Calculated properties

SiH2I2* → SiH2I* + I* on Mo(110) by RPBE//rev-vdW-DF2 (remark: it probably has a faster way to split; no saddle, as the path falls straight to the products; a reactant or product has no intact minimum; further bonds break past the saddle) -> maximum energy along the proposed reaction path, relative to the gas-phase reactant -2.66 eV
AlHF2* → AlF2* + H* on Ir(111) by optB88-vdW//rev-vdW-DF2 (remark: the same calculation in rev-vdW-DF2 missed its lab check; no saddle was found on the path) -> maximum energy along the proposed reaction path, relative to the gas-phase reactant -2.30 eV
SiH3F* → SiH2F* + H* on Ru(0001) by optB88-vdW//rev-vdW-DF2 (remark: the same calculation in rev-vdW-DF2 missed its lab check; it probably has a faster way to split; no saddle, as the path falls straight to the products; a reactant or product has no intact minimum; further bonds break past the saddle) -> maximum energy along the proposed reaction path, relative to the gas-phase reactant -2.78 eV
decomposition of surface-bound SiH3OC(CH3)(CHC(CH3)(O)) to adsorbed acetylacetonate and adsorbed SiH3 on rhodium (111), acac: acetylacetonate by RPBE//rev-vdW-DF2 (remark: the barrier may be far too high, as the path may not begin at the reactant's lowest pose; it probably has a faster way to split; no saddle was found on the path; a reactant or product has no intact minimum; further bonds break past the saddle; the top lies below the separated reactants or products) -> maximum energy along the proposed reaction path, relative to the gas-phase reactant 0.18 eV